| formula | theory | first reactant's reacting Si–Cl bond length [Å] | Si–Cl Mayer bond order in the first reactant (reacting bond) | Si partial charge in the first reactant (Hirshfeld scheme) [e] |
|---|---|---|---|---|
| insertion reaction SiHCl3 + GeH2 → GeH2ClSiHCl2 in the gas phase | ωB97X-D3(BJ) | 2.03 | 1.22 | 0.35 |